DFT (r2SCAN) run on LaY2Mg3 in P4/mmm finished: elastic constant (C11) = 47.4 GPa, elastic constant (C12) = 33.9 GPa, elastic constant (C13) = 33.8 GPa, elastic constant (C33) = 44.1 GPa, elastic constant (C44) = 35.8 GPa, elastic constant (C66) = 38.3 GPa
DFT (r2SCAN) run on RhPd₃Sn₄ in #6 finished: shear modulus = 42.3 GPa, Young's modulus = 114 GPa, Poisson ratio = 0.34, density = 9.72 g/cm³, hydrostatic bulk modulus = 118 GPa, universal anisotropy index = 2.7
DFT (r2SCAN) run on MgZr₅Ru₆ in #71 finished: states at the Fermi level = 0.33 per eV per atom
DFT (r2SCAN) run on Tl₂Ba₂O₅ in #62 finished: field gradient Vzz (Ba) = 7.12 ×10²¹ V/m², field gradient's asymmetry (Ba) = 0.23, quadrupole coupling size (Ba) = 40.6 MHz, highest NQR line (Ba) = 20.5 MHz
DFT (r2SCAN) run on Fe₂Pd₇Pt₂ in #2 finished: plasma frequency = 4.31 eV, rms Fermi velocity = 4.12 ×10⁵ m/s, resistivity times mean free path = 14.5 ×10⁻¹⁶ Ω m², lowest plasma frequency = 4.15 eV, highest plasma frequency = 4.54 eV, resistivity times mean free path along best axis = 13.3 ×10⁻¹⁶ Ω m²
r²SCAN+rVV10 run on AgSnTe₃ in #12 finished: sunlight absorbed by an opaque piece = 54 %, daylight through a 10 nm film = 37 %, width of hyperbolic range = 0.00 eV, mean interband ε2 from 800 to 2500 nm = 22
DFT (r2SCAN) run on MgAu5Al in P4/mmm finished: states at the Fermi level per eV per atom of its element (Au 5d) = 0.075, states at the Fermi level per eV per atom of its element (Al 3p) = 0.37
DFT (r2SCAN) run on PbBi₂TeO₈ in #65 finished: volume = 14.8 Å³ per atom
DFT (r2SCAN) run on Sc₂Cr₄Ga₃C₃ in #15 finished: largest spin moment within a sphere = 1.48 μB, best other order less best altermagnet = -40 meV per magnetic atom
r²SCAN+rVV10 run on double perovskite Cs2AgAsCl6 in Fm-3m finished: electron effective mass = 0.36 electron masses
DFT (r2SCAN) run on K2Li(NH2)3 in P42/m finished: electrons per atom (filled shells, K 3p) = 6.0, band centre from the valence band top (filled shells, K 3p) = -12.86 eV, electrons per atom (filled shells, N 2p) = 4.5, band centre from the valence band top (filled shells, N 2p) = -2.50 eV, electrons per atom (filled shells, H 1s) = 0.4, band centre from the valence band top (filled shells, H 1s) = -5.73 eV
r²SCAN+rVV10 run on Cs₂TiTeS₂ in #63 finished: volume = 33.3 Å³ per atom
DFT (r2SCAN) run on Co3B in Cmcm finished: resistivity times mean free path along worst axis = 12.1 ×10⁻¹⁶ Ω m², spin polarisation of current = 54 %
DFT (r2SCAN) run on Li2PtS2 in Immm finished: electron mass (along a) = 0.26 m_e, electron mass (along c) = 0.50 m_e, electron mass (along b) = 4.2 m_e
r²SCAN+rVV10 run on C₁₀H₁₀O₅Pb in #2 finished: electron effective mass = 1.80 electron masses
DFT (r2SCAN) run on Zr₅Si₃ in #140 finished: electrons per atom (filled shells, Zr 4d) = 3.1, band centre from the Fermi level (filled shells, Zr 4d) = -1.75 eV, electrons per atom (filled shells, Si 3p) = 3.0, band centre from the Fermi level (filled shells, Si 3p) = -2.77 eV